DFT results

* isolated Co adatom on Cu(100) whose top layer contains Pt at a fraction of 1/4: r2SCAN+rVV10 (remark: the added element's arrangement is assumed) nearest Cu neighbor distance in the transition-state geometry of the most favorable hop 2.27 angstrom, transition-state height above the clean surface's topmost atom, for the lowest-barrier hop 1.69 angstrom, Bader charge at the transition state of the lowest-barrier hop 0.30 e, magnitude of the adatom's Hirshfeld magnetic moment (spin only) at the easiest hop's transition state 2.14 μB